DFT results

formula & space group & system & functional & remark & only stable charge [e] \\
\hline
gallium antimonide (GaSb) & - & Sc incorporated on the Ga sublattice & r2SCAN+rVV10 with HSE06 band edges & - & 0.00 \\
Bi3SbTe6 & R-3m & S incorporated on the Te sublattice, an ordered alloy, on the 6c site with 3 Bi neighbours at a mean 3.07 Å & DD-RSH-CAM & this method missed its lab check & 0.00 \\
c-boron arsenide & - & Bi incorporated on the As sublattice & DD-RSH-CAM & - & 0.00 \\
rhombohedral lanthanum aluminate & R-3c & Sc incorporated on the Al sublattice & r2SCAN with HSE06 band edges & - & 0.00 \\
In3AlAs4 & P-43m & Er on In's site, an ordered alloy & DD-RSH-CAM & - & 0.00 \\
ordered Mg0.75Cd0.25Te & P-43m & Ca incorporated on the Cd sublattice, an ordered alloy & r2SCAN+rVV10 with HSE06 band edges & - & 0.00 \\